formula  symmetry  system  theory  remark  work function [eV]
(100)-oriented Ca2Pt2Sn surface  Immm, orthorhombic  film thickness 6.7 Å  r²SCAN+SOC  -  3.40
(10-11)-oriented Ta3C2 surface  R-3c, rhombohedral  film thickness 6.7 Å  r²SCAN  -  3.65
(111)-oriented L12 UIr3 surface  -  film thickness 9.2 Å  PBEsol  -  4.32
MgRu2Sn2  P4/mbm  (100) surface, 7.4 Å film  PBEsol  -  4.52
Mn3Sb  -  thin (111)-oriented layer, ~9 Å thick, outermost Mn replaced by Rh  r²SCAN  doubtful  4.56
TaPdTe5  Cmcm, orthorhombic  atomically thin sheet, 1L  r²SCAN+D3(BJ)  -  4.86
(110)-oriented post-perovskite CaIrO3 surface  -  film thickness 12.1 Å  r²SCAN  doubtful  4.91
BaY3Ru  Pmma  (001) surface, 13.3 Å film  r²SCAN+SOC  -  2.75
Ta3Mo  Imma  (110) surface, 7.9 Å film  HSE06  -  3.95
(010)-oriented NaMn3O6 surface  C2/m, monoclinic  film thickness 12.6 Å  SOGGA  -  4.49
(110)-oriented RuFeP4 surface  P2/m, monoclinic  film thickness 12.2 Å  r²SCAN+rVV10  -  5.06
(110)-oriented Ir2Ni surface  Immm, orthorhombic  film thickness 13.0 Å  rev-vdW-DF2  -  5.67
(110)-oriented ordered W0.5Mo0.5Al surface  P4mm, tetragonal  film thickness 4.6 Å  mBEEF  -  4.55
(010)-oriented TiNbRu3Al surface  Amm2, orthorhombic  film thickness 4.3 Å  PBEsol  -  4.64
(11-20)-oriented BaIr surface  P63/mmc, hexagonal  film thickness 10.5 Å  r²SCAN+SOC  -  2.39
(11-20)-oriented WMoCrC3 surface  P3m1, trigonal  film thickness 4.3 Å  HSEsol  -  4.53
(001)-oriented Nb10Mo surface  C2/m, monoclinic  film thickness 12.3 Å  HSE06  -  3.78
(0001)-oriented Ru4Rh3 surface  P63/m, hexagonal  film thickness 4.3 Å  PBEsol  -  5.17
(010)-oriented monoclinic WP2 surface  -  film thickness 7.9 Å  r²SCAN  -  4.92
(110)-oriented Ca3Mg2Ga4 surface  C2/m, monoclinic  film thickness 12.4 Å  LDA  -  2.92
RuGeSi  P4/nmm  (001) surface, 16.1 Å film  r²SCAN+SOC  -  4.82
(100)-oriented NiIn3 surface  P42/mnm, tetragonal  film thickness 6.8 Å  HSE06  -  4.11
(100)-oriented Ca2GeP2 surface  Cmc21, orthorhombic  film thickness 5.7 Å  r²SCAN+D3(BJ)  -  3.33
Fe4Al3  -  thin (001)-oriented layer, ~10 Å slab cut parallel to {100} of the cubic parent structure, with Ga occupying the outermost Al sites  HSE06  doubtful  3.86
(100)-oriented Au8Ag3 surface  C2/m, monoclinic  film thickness 8.8 Å  PBEsol  -  5.01
Pd4CuSn  C2/m  (010) surface, 8.6 Å film  PBEsol  -  4.57
L12 TaRh3  Pm-3m  (111) surface, 17.8 Å film  LDA  -  5.27
LiCu2Si  Fm-3m  (110) surface, 8.0 Å film  optB88-vdW  -  3.98
(010)-oriented ScZnSn surface  Pnma, orthorhombic  film thickness 8.6 Å  vdW-DF2  -  4.47
Hf2S3  -  thin (010)-oriented layer, ~11 Å thick, outermost S replaced by O  vdW-DF3-opt2  -  3.41
(110)-oriented Zr3RuO surface  Cmcm, orthorhombic  film thickness 12.6 Å  HSE06  -  3.28
(001)-oriented RuNi5 surface  Pmmn, orthorhombic  film thickness 10.0 Å  PBEsol  -  4.61